First-principles data

We ran r²SCAN+U on NiGaMoO4 (Imma) and found that its magnetic energy difference ΔE = E_other − EFM (lowest-energy other order) is -96.6 meV per magnetic atom.
When HP-Bi2O3 is calculated with HSE06 hybrid DFT, the calculated minimum direct energy gap is 2.63 eV. As measured, Bi2O3 (β, tetragonal, P-421c) has a band gap of 2.58 eV.
We ran r²SCAN+U on tetragonal CaFeLaO4 (P4/nmm) and found that its shear modulus G is 71 GPa and its tensile modulus is 184 GPa.
We ran r²SCAN+rVV10 on monoclinic S2Sc2Se (C2/m) and found that its formation energy per atom is -2.13 eV/atom.
We ran r2SCAN meta-GGA on Hf2ZrNi9 (R-3m) and found that its shear modulus G is 89 GPa and its tensile modulus is 232 GPa.
We ran r2SCAN meta-GGA on orthorhombic CoGeS3 (C2221) and found that its mass density is 3.59 g/cm3, its decomposition energy (negative if stable) is 23 meV/atom and its atomization energy per atom is 3.93 eV/atom.
When hexagonal AuCrS2 (P63/mmc) is calculated with r2SCAN meta-GGA, the magnetic moment per atom is 0.00 μB/atom.
We ran r2SCAN meta-GGA on the (111) surface of ReMn2AlC (P4/mmm) and found that its work function is 4.94 eV.